DFT results

| crystal | space group | case | theory | theoretical minimum direct band gap [eV] |
|---|---|---|---|---|
| Al3PAsSb | No. 20 | 1.5 GPa | DD-RSH-CAM | 1.799 |